{"compound": "Sc₃Ir₂", "space_group": "P3̄m1, #164", "method": "G0W0 from r2SCAN", "G0W0 electron lifetime at 2 eV [fs]": 7.4, "single-shot GW inelastic MFP of excited electrons at 2 eV [nm]": 1.6, "single-shot GW inelastic MFP of excited electrons at 5 eV [nm]": 0.4, "quasihole lifetime at 2 eV from one-shot GW [fs]": 6.9, "inelastic mean free path (IMFP) of 2 eV holes from G₀W₀ [nm]": 1.0}